First-principles data

compound  symmetry  case  theory  remark  average Fermi velocity [×10⁵ m/s]
D022 niobium trialuminide  -  structure optimized with r2SCAN  r2SCAN  -  4.23
B2 nickel monoaluminide  #221  structure optimized with r2SCAN  PBEsol  -  7.72
ReHfSi  #189  structure optimized with r2SCAN  HSE06  -  4.76
NiTaB  #63  r2SCAN cell and atomic positions, with b > a > c  r2SCAN  -  4.42
Nb5Sr2O9  #123  structure optimized with r2SCAN  LAK  -  5.74
D022 Ga3Hf  #139  structure optimized with r2SCAN  LAK  -  9.76
Lu5Tl3  P63/mcm  r2SCAN structure  r²SCAN + spin-orbit coupling  -  1.91
ThCr2Si2-type Ir2YSi2  -  structure optimized with r2SCAN  r²SCAN + spin-orbit coupling  -  6.65
SrPtSi  P213  r2SCAN structure  HSE06  -  6.98
Ga2Ni6Y3  #229  structure optimized with r2SCAN  PBEsol  -  2.24
Sn4Hf5  #193  structure optimized with r2SCAN  PBEsol  -  4.26
hexagonal Laves phase Al2Hf  -  structure optimized with r2SCAN  r2SCAN  -  4.14
CsCl-type ZnRh  -  structure optimized with r2SCAN  PBEsol  -  7.43
Hg3Mg5  #193  structure optimized with r2SCAN  LAK  -  10.1
NiTaP2  #62  at the r2SCAN equilibrium geometry, lattice constants ordered b < a < c  r2SCAN  -  4.30
Heusler Pd2HfAl  Fm-3m  r2SCAN structure  PBEsol  the lattice has imaginary phonons at 295 K in one or more functionals  5.14